First-principles data

- V_O defect in the interface region of a-Al2O3 on a-SiO2, d = 3.1 Å from interface 1 into a-SiO2, local coordination 2 × Si: TASK (remark: one site in one model; includes a wider rearrangement of the stack; the same calculation in HSE06 missed its lab check) E(+2/0) − EV, with EV of amorphous Al2O3 1.29 eV